crystal; theory; dopant drive-in distance [nm]; sheet rho [Ω/sq]; dopant profile abruptness at the junction [nm/decade]; active surface dopant concentration Ns [10¹⁹ cm⁻³]
20 nm As-doped Si (1×10²⁰ cm⁻³) on B-doped Si (1×10¹⁸ cm⁻³) after annealing at 1250 °C for 0.1 s; our DFT code (PBEsol); 6.17; 501; 1.53; 9.91
20 nm As-doped Si (4.6×10²⁰ cm⁻³) on In-doped Si (1×10¹⁸ cm⁻³) after annealing at 1200 °C for 0.035 s; our DFT code (PBEsol); 3.54; 302; 0.492; 19.5
34 nm of Si with 1×10²¹ cm⁻³ P on 1×10¹⁷ cm⁻³ B, after 0.001 s at 1250 °C with 3 times the interstitials; VASP (LDA); 11.9; 125; 1.03; 44.4
32 nm P-doped Si (4×10²⁰ cm⁻³) on In-doped Si (4×10¹⁸ cm⁻³) after annealing at 1250 °C for 0.001 s; VASP (LDA); 4.36; 153; 0.861; 35.4